At the r²SCAN level, a neutral S vacancy in CdZn4S5 (space group Cmc21) (S-rich) shows a defect formation enthalpy ΔH$_{f}$ of 3.10 eV. At the r²SCAN+rVV10 level, Va$_{\mathrm{I}}^{0}$ in Ag$_{3}$InI$_{6}$ (space group C2, monoclinic) (in the iodine-rich limit) shows a defect formation enthalpy ΔH$_{f}$ of 1.85 eV. At the r²SCAN level, Va$_{\mathrm{Mg}}^{0}$ in LiMg$_{2}$Ag$_{2}$ (space group Cmcm, orthorhombic) (in the magnesium-rich limit) shows a defect formation enthalpy ΔH$_{f}$ of 0.76 eV. At the r²SCAN+rVV10 level, a neutral Ga vacancy in Pd2AuGa (space group P4/mmm) (Ga-rich) shows a defect formation enthalpy ΔH$_{f}$ of 1.55 eV. According to r²SCAN, Va$_{\mathrm{O}}^{0}$ in Li$_{2}$CdTiO$_{4}$ (space group I$\bar{4}$2m, tetragonal) (in the oxygen-rich limit) has a defect formation enthalpy ΔH$_{f}$ of 4.97 eV. At the r²SCAN level, Va$_{\mathrm{Pt}}^{0}$ in Na$_{2}$Pt$_{3}$In (space group R$\bar{3}$m, rhombohedral) (in the platinum-rich limit) shows a defect formation enthalpy ΔH$_{f}$ of 1.57 eV. At the r²SCAN level, Va$_{\mathrm{Pb}}^{0}$ in Ba$_{2}$PbO$_{4}$ (space group Pbam, orthorhombic) (in the lead-rich limit) shows a defect formation enthalpy ΔH$_{f}$ of 6.33 eV. At the r²SCAN level, Va$_{\mathrm{Mg}}^{0}$ in Mg$_{5}$SeS$_{4}$ (space group R$\bar{3}$m, rhombohedral) (in the magnesium-rich limit) shows a defect formation enthalpy ΔH$_{f}$ of 4.52 eV. According to r²SCAN+rVV10, Va$_{\mathrm{Ag}}^{0}$ in Ag$_{2}$BiCuSe$_{4}$ (space group I$\bar{4}$2m, tetragonal) (in the silver-rich limit) has a defect formation enthalpy ΔH$_{f}$ of 0.74 eV. At the r²SCAN level, Va$_{\mathrm{S}}^{0}$ in MgSc$_{2}$S$_{4}$ (space group Fd$\bar{3}$m, cubic) (in the sulfur-rich limit) shows a defect formation enthalpy ΔH$_{f}$ of 4.64 eV. At the r²SCAN+rVV10 level, Va$_{\mathrm{O}}^{0}$ in Pb$_{3}$SnO$_{5}$ (space group P2$_{1}$, monoclinic) (in the oxygen-rich limit) shows a defect formation enthalpy ΔH$_{f}$ of 2.36 eV. At the r²SCAN+rVV10 level, Va$_{\mathrm{O}}^{0}$ in SrTeO$_{4}$ (space group P2$_{1}$/c, monoclinic) (in the oxygen-rich limit) shows a defect formation enthalpy ΔH$_{f}$ of 2.19 eV. At the r²SCAN+rVV10 level, Va$_{\mathrm{Sb}}^{0}$ in SbSe$_{2}$ (space group C2/m, monoclinic) (in the antimony-rich limit) shows a defect formation enthalpy ΔH$_{f}$ of 1.80 eV. At the r²SCAN+rVV10 level, Va$_{\mathrm{Au}}^{0}$ in K$_{2}$AuSb (space group Cmcm, orthorhombic) (in the gold-rich limit) shows a defect formation enthalpy ΔH$_{f}$ of 1.33 eV. At the r²SCAN level, Va$_{\mathrm{O}}^{0}$ in K$_{2}$Cd$_{2}$O$_{3}$ (space group P2$_{1}$/c, monoclinic) (in the oxygen-rich limit) shows a defect formation enthalpy ΔH$_{f}$ of 2.87 eV. According to r²SCAN, Va$_{\mathrm{Ba}}^{0}$ in Ba$_{2}$W$_{2}$N$_{5}$ (space group C2/m, monoclinic) (in the barium-rich limit) has a defect formation enthalpy ΔH$_{f}$ of 1.93 eV.